First-principles data

r2SCAN+rVV10 predicts that Sc3ZnC (space group Cmcm) has a density of states within about 0.4 eV of the Fermi level of 0.900 states/eV per atom.

HSE06 gives IrCu2Al9 (space group P4/mmm) a density of states within about 0.4 eV of the Fermi level of 0.267 states/eV per atom.

PBEsol+DMFT predicts that the (001) Ti4VN4 surface (space group I4/m) (slab thickness = 4.2 Å) has a largest lasting moment of a d shell in the paramagnet of 0.837 μB, a largest instantaneous moment of a d shell of 2.047 μB and a mass enhancement of the quasiparticles of 1.614.

HSEsol predicts that a neutral vacancy on the S sublattice (site 1 of 2) in Sc4AsS3 (space group I4/mmm) (32 atoms/cell) has a density of states within about 0.4 eV of the Fermi level of 0.409 states/eV per atom.

r²SCAN gives a vanadium-for-Ag substitution in delafossite silver aluminum oxide (space group R-3m) (1-in-7 replacement) a lattice constant a of 2.879 Å, a lattice constant c of 18.36 Å, a mean distance from the doped site to its 2 nearest neighbours of 2.013 Å and a change in volume per atom of -0.122 %.

HSE06 gives a neutral Sb-on-Nb antisite (site 2 of 5) in TaNb12Sb3 (space group Pmmm) (pure-element reservoirs, 32-atom supercell) (remark: doubtful: it includes the strain energy of another functional's geometry) a formation energy of 1.87 eV.

HSE06 gives YCuMo2O8 (space group P-1) (remark: doubtful: the cell's symmetry or starting geometry may have kept it from a lower structure) an onset of strong absorption (10 per μm) of 2.561 eV, a reflectance at 589 nm of 22.81 %, a refractive index at 589 nm of 2.827 and an extinction coefficient at 589 nm of 0.047.

PBEsol predicts that the (10-11) ZrFe6Ge6 surface (space group P6/mmm) (slab thickness = 3.8 Å) (remark: not the ground state) has a density of states within about 0.2 eV of the Fermi level of 0.910 states/eV per atom, a spin polarisation near the Fermi level of 5.34 % and a largest spin moment on one atom of 2.285 μB.

r²SCAN predicts that the (110) ordered W1.5Mo0.5Cr surface (space group P4/mmm) (slab thickness = 6.5 Å) has a work function of 4.87 eV.

r2SCAN+SOC predicts that the (100) Y3GeC surface (space group Cmcm) (slab thickness = 7.4 Å) (remark: doubtful: the cells may differ in a second way, such as a distortion that only some of them made, so their differences needn't come from the stated change) has a surface energy of 1.25 J/m².

r²SCAN gives Mo substituting for Ta in wolframite-type ScTaO4 (space group P2/c) (1 in 4) (remark: doubtful: two programs disagree under PBEsol) a largest spin moment on one atom of 0.828 μB.

HSE06 gives a neutral K vacancy in K2AgCuF6 (space group I4/mmm) (30-atom cell) (remark: doubtful: the cells may differ in a second way, such as a distortion that only some of them made, so their differences needn't come from the stated change) a density of states within about 0.4 eV of the Fermi level of 0.148 states/eV per atom.